Calculations on monoclinic calcium iron oxide (Ca4Fe4O11) (Pm) with r²SCAN yield a mass density of 4.30 g/cm³ and a cohesive energy per atom of 5.39 eV atom⁻¹.